WTi3O8 (space group Cmmm) / PBEsol+U / highest spin magnetic moment among all atomic sites: 0.706 μ_B